Relaxed structures from a DFT study of the aqueous equilibrium [Cr(C6H6O7)(H2O)4]⁺ ⇌ [Cr(C6H5O7)(H2O)3] + H2O + H⁺; ligand, in any protonation state: citrate

They can include metastable forms and fragments. Learned potentials proposed many of the starting structures.

A dissolved species (6 C, 1 Cr, 14 H and 11 O atoms, charge +1, quartet), relaxed in B3LYP-D4 in a continuum of water:
32
pbc="F F F"
Cr -0.456 1.581 -0.351
O -0.344 -0.156 0.328
C 0.772 -0.901 -0.074
C 1.883 -0.878 1.04
C 1.262 -0.778 2.405
O 0.989 0.287 2.947
O 1.011 -1.947 2.981
C 0.361 -2.344 -0.374
C -0.654 -2.505 -1.476
O -1.043 -3.77 -1.612
O -1.083 -1.622 -2.205
C 1.419 -0.211 -1.302
O 1.029 1.019 -1.465
O 2.258 -0.766 -2.007
H 2.508 0.015 0.914
H 2.516 -1.771 0.966
H 1.238 -2.946 -0.655
H -0.051 -2.806 0.536
O 0.75 2.271 1.127
O -0.44 3.511 -1.129
O -1.689 0.975 -1.848
O -2.092 2.125 0.769
H 0.584 -1.808 3.849
H -1.686 -3.843 -2.344
H 0.532 3.138 1.506
H 0.872 1.631 1.88
H -0.185 3.597 -2.064
H -1.259 4.024 -1.027
H -1.531 0.009 -2.014
H -2.643 1.083 -1.701
H -2.885 1.568 0.675
H -1.941 2.219 1.726

A dissolved species (6 C, 1 Cr, 12 H and 10 O atoms, charge +1, quartet), relaxed in B3LYP-D4 in a continuum of water:
29
pbc="F F F"
Cr -0.893 0.982 0.84
O -0.412 -0.729 -0.07
C 1.022 -0.701 -0.334
C 1.736 -1.061 0.972
C 1.388 -0.257 2.223
O 0.331 0.501 2.229
O 2.096 -0.38 3.223
C 1.364 -1.711 -1.43
C 0.515 -1.548 -2.665
O -0.644 -1.146 -2.625
O 1.112 -1.909 -3.785
C 1.366 0.755 -0.753
O 0.538 1.641 -0.288
O 2.351 1.012 -1.432
H 1.504 -2.112 1.209
H 2.823 -1.001 0.818
H 2.429 -1.644 -1.681
H 1.174 -2.73 -1.053
O -2.424 0.124 1.882
O -1.168 2.796 1.693
O -2.258 1.431 -0.603
H -0.859 -0.851 -0.957
H 0.495 -1.834 -4.54
H -2.287 0.02 2.839
H -3.317 0.493 1.77
H -2.046 3.207 1.606
H -0.918 2.874 2.631
H -1.924 1.92 -1.375
H -3.094 1.857 -0.344

A dissolved species (6 C, 1 Cr, 14 H and 11 O atoms, charge +1, quartet), relaxed in B3LYP-D4 in a continuum of water:
32
pbc="F F F"
Cr -1.497 0.947 -0.613
O -0.174 -0.052 0.525
C 1.128 -0.273 -0.066
C 2.136 0.756 0.49
C 2.104 0.88 1.993
O 3.256 1.253 2.52
O 1.092 0.698 2.663
C 1.587 -1.699 0.228
C 0.71 -2.791 -0.33
O -0.24 -2.635 -1.082
O 1.104 -3.994 0.071
C 0.98 0.002 -1.582
O -0.099 0.622 -1.929
O 1.878 -0.322 -2.353
H 1.889 1.761 0.107
H 3.149 0.514 0.148
H 2.596 -1.85 -0.186
H 1.675 -1.852 1.315
O -2.305 -0.892 -1.163
O -0.927 2.65 -0.103
O -2.87 1.033 0.906
O -2.758 1.765 -1.987
H -0.032 0.229 1.471
H 3.164 1.38 3.485
H 0.529 -4.681 -0.32
H -3.037 -1.234 -0.624
H -1.6 -1.585 -1.149
H -0.053 2.888 -0.446
H -3.735 0.611 0.765
H -3.051 1.92 1.262
H -3.032 2.681 -1.812
H -3.566 1.268 -2.203

A dissolved species (6 C, 1 Cr, 16 H and 12 O atoms, charge +1, quartet), relaxed in B3LYP-D4 in a continuum of water:
35
pbc="F F F"
Cr 1.819 -1.615 0.635
O -1.071 0.154 -1.382
C -1.383 1.112 -0.361
C -0.156 2.004 -0.145
C 1.085 1.233 0.262
O 0.879 0.132 0.894
O 2.214 1.665 -0.036
C -2.613 1.948 -0.793
C -2.489 2.658 -2.131
O -2.991 3.747 -2.338
O -1.85 2.021 -3.109
C -1.778 0.343 0.909
O -1.875 1.111 1.975
O -2.052 -0.845 0.895
H 0.066 2.565 -1.063
H -0.381 2.744 0.638
H -2.851 2.698 -0.03
H -3.483 1.274 -0.885
O 3.522 -0.588 0.234
O 2.726 -3.225 0.345
O 1.232 -1.462 -1.304
O 0.087 -2.553 1.119
O 2.352 -1.587 2.608
H -1.734 -0.561 -1.352
H -1.472 1.172 -2.771
H -2.175 0.588 2.745
H 3.25 0.37 0.094
H 3.995 -0.876 -0.564
H 2.169 -4.008 0.224
H 1.112 -2.3 -1.78
H 0.408 -0.933 -1.427
H -0.08 -3.407 0.686
H -0.727 -2.01 0.995
H 2.494 -2.462 3.009
H 1.749 -1.108 3.201

A dissolved species with 12 outer waters (6 C, 1 Cr, 36 H and 22 O atoms, charge +1, quartet), relaxed in B3LYP-D4 in a continuum of water:
65
pbc="F F F"
Cr -0.117 -0.456 0.836
O 0.493 -2.166 -0.064
C 1.935 -2.095 -0.238
C 2.577 -2.491 1.095
C 2.08 -1.771 2.342
O 1.07 -0.976 2.277
O 2.655 -1.994 3.422
C 2.362 -3.053 -1.358
C 1.631 -2.75 -2.645
O 0.411 -2.533 -2.626
O 2.354 -2.73 -3.724
C 2.285 -0.622 -0.594
O 1.406 0.24 -0.194
O 3.322 -0.338 -1.183
H 2.397 -3.565 1.261
H 3.667 -2.357 1.032
H 3.447 -3 -1.499
H 2.099 -4.08 -1.058
O -1.678 -1.301 1.783
O -0.394 1.291 1.716
O -1.389 -0.077 -0.659
H 0.105 -2.303 -0.975
H 1.828 -2.435 -4.563
H -1.596 -1.406 2.782
H -2.522 -0.821 1.594
H -1.233 1.81 1.561
H -0.168 1.36 2.695
H -1.175 0.555 -1.406
H -2.318 0.098 -0.349
O 1.081 2.757 -1.286
H 1.908 3.112 -1.689
H 1.326 1.919 -0.832
O 1 -0.863 5.285
H 1.677 -1.28 4.691
H 1.296 -1.013 6.196
O -1.477 -1.667 4.381
H -2.134 -1.148 4.87
H -0.603 -1.392 4.751
O 3.357 3.794 -2.439
H 4.126 3.741 -1.849
H 3.62 3.288 -3.224
O -6.213 -0.061 -0.053
H -6.426 0.404 -0.878
H -6.863 0.27 0.587
O -0.846 1.53 -2.699
H -1.562 2.164 -2.857
H -0.095 2.061 -2.324
O 1.122 -1.885 -5.816
H 0.415 -1.303 -5.434
H 1.708 -1.297 -6.318
O -2.535 2.784 1.217
H -2.092 3.371 0.545
H -2.781 3.36 1.956
O -1.151 4.228 -0.593
H -0.877 5.088 -0.238
H -0.31 3.747 -0.782
O -0.841 -0.727 -4.352
H -0.784 0.132 -3.88
H -0.523 -1.379 -3.694
O -3.611 0.293 0.733
H -4.555 0.203 0.458
H -3.445 1.24 0.937
O 0.169 1.551 4.277
H 0.858 2.22 4.41
H 0.527 0.723 4.681

A dissolved species with 12 outer waters (6 C, 1 Cr, 38 H and 23 O atoms, charge +1, quartet), relaxed in B3LYP-D4 in a continuum of water:
68
pbc="F F F"
Cr 0.244 1.206 -0.684
O 0.924 -0.523 -0.28
C 2.132 -0.869 -0.91
C 3.329 -0.668 0.088
C 2.839 -0.88 1.497
O 2.47 0.06 2.21
O 2.801 -2.127 1.891
C 2.079 -2.322 -1.39
C 0.966 -2.619 -2.365
O 0.7 -3.897 -2.47
O 0.388 -1.751 -3.024
C 2.386 0.102 -2.09
O 1.625 1.154 -2.079
O 3.27 -0.098 -2.921
H 3.703 0.36 0.021
H 4.145 -1.363 -0.148
H 3.021 -2.585 -1.897
H 1.986 -3 -0.53
O 1.483 2.086 0.634
O -0.313 3.061 -1.264
O -1.048 0.377 -2.044
O -1.185 1.158 0.744
H 2.367 -2.237 2.815
H -0.034 -4.117 -3.15
H 1.089 2.858 1.151
H 1.886 1.455 1.277
H -0.281 3.242 -2.232
H -0.983 3.621 -0.79
H -0.568 -0.372 -2.468
H -1.832 -0.038 -1.601
H -1.933 0.552 0.524
H -0.833 0.865 1.636
O -2.808 -0.719 -0.324
H -2.255 -1.483 -0.02
H -3.736 -0.993 -0.291
O 0.456 3.001 -3.863
H -0.136 2.561 -4.493
H 1.007 2.281 -3.49
O 0.41 4.113 1.92
H -0.312 4.415 1.326
H -0.067 3.724 2.689
O -1.09 2.811 3.858
H -1.084 2.98 4.812
H -0.767 1.886 3.735
O -1.861 4.544 0.291
H -2.467 4.119 0.955
H -2.269 5.385 0.038
O -1.118 -4.601 -4.178
H -1.452 -3.75 -4.56
H -1.88 -5.004 -3.732
O 1.62 -2.588 4.136
H 0.661 -2.511 3.901
H 1.774 -1.91 4.813
O -0.197 0.373 3.087
H 0.758 0.237 2.917
H -0.557 -0.53 3.257
O -0.924 -2.249 3.231
H -1.735 -2.645 3.583
H -0.94 -2.384 2.246
O -0.833 -2.341 0.537
H -0.617 -3.185 0.111
H -0.129 -1.693 0.238
O -1.545 -2.047 -5.001
H -0.877 -1.859 -4.304
H -2.353 -1.601 -4.703
O -3.284 3.353 2.262
H -3.659 2.504 1.983
H -2.554 3.117 2.883
